DFT results

formula	case	theory	remark	result
polar o-phase (Pca21) Hf0.5Zr0.5O2 (101) film with 8 layers of metal ions and vacuum on both sides	polar axis: c, ordering: alternate Hf and Zr planes, adsorbate loading per face: 3 H2O per 37 Å²	r2SCAN+rVV10	the same calculation in HSE06 missed its lab check; it may have no barrier to the lower form; sensitive to the arrangement of H; only metastable; the k-mesh can miss a band edge	ionization energy (IE) from the bulk VBM at the face with positive polarization charge 4.61 eV; ionisation energy from the bulk band edge (polarisation's negative face) 7.46 eV
polar o-phase (Pca21) HfO2 (001) film with 6 layers of metal ions and vacuum on both sides	polar axis along c, 1×2 supercell, 1 O²⁻ transferred from the negative to the positive surface per 52 Å²	HSE06 on r2SCAN+rVV10 geometries	not checked against measurements; the k-mesh can miss a band edge	IP of the P+ surface 8.34 eV; E_vac − E_VBM at the negative polar surface 8.83 eV; χ (P⁺ surface) 3.06 eV; electron affinity χ of the negatively poled surface 3.55 eV; calculated band gap (counting any surface states) 5.28 eV
polar o-phase (Pca21) ZrO2 (111) film with 8 layers of metal ions and vacuum on both sides	c-axis polarization, substitution of 2 F for one O on both sides of the slab (4 per side, cell area 46 Å²)	one-shot HSE06 on r2SCAN+rVV10 orbitals and geometries	this method missed its lab check; the k-mesh can miss a band edge	ionization energy (IE) from the bulk VBM at the face with positive polarization charge 8.60 eV; ionisation energy from the bulk band edge (polarisation's negative face) 10.49 eV